Calculated properties

interstitial O near the SiO₂/Si₀.₇₅Ge₀.₂₅(001) interface, with Si₀.₇₅Ge₀.₂₅ strained to match Si, 1.9 Å into amorphous SiO₂ from interface 1, bonded to 1 Ge + 2 Si at charge +1 and to 2 Si at charge -2; HISS (remark: one site in one model; one charge is only metastable; its depth differs with its charge; the same calculation in HSE06 missed its lab check); +1/0 CTL relative to the Si₀.₇₅Ge₀.₂₅ VBM: -1.55 eV